Computed values

Within DFT-PBEsol, orthorhombic ordered In0.5Ga0.5S (space group Pmn2_1, #31) is found to have a B_0 of 35 GPa.

Within DFT-PBE, cubic Ga3BP4 (space group P-43m, #215) is found to have a B_0 of 91 GPa.

Ir6Pt (space group Immm) was studied in SevenNet-l3i5 (machine-learned potential), where its B_0 equals 331 GPa.

Within PET-OMat-S (machine-learned potential), SnCSi4 (space group P2/c) is found to have a B_0 of 94 GPa.